Calculated properties

formula; functional; density [g/cm³]; energy above competing phases [meV/atom]; cohesive energy [eV/atom]; states at Fermi level [per eV per atom]
ThCr2Si2-type Co2BaAs2; r2SCAN meta-GGA; 6.80; -16; 4.08; 0.55